Calculated properties

Crystal & Space group & Method & Remark & Excess enthalpy over a mechanical mixture of P4/mmm MgHf$_{2}$In$_{3}$ and P4/mmm MgZr$_{2}$In$_{3}$ [meV per atom] \\
\hline
Mg$_{2}$HfZr$_{3}$In$_{6}$ & I4mm, tetragonal & DFT (PBEsol) & doubtful: the cell and its end members may not have kept one structure & -0.018 \\